Simulation summary

Compound & Theory & Remark & E$_{c}$(insulator) − E$_{v}$(semiconductor) [eV] \\
\hline
AlN(0001)/a-SiO$_{2}$ interface & r²SCAN with dielectric-dependent hybrid r²SCAN band edges & a learned potential made the glass; doubtful; this method missed its lab check & 7.68 \\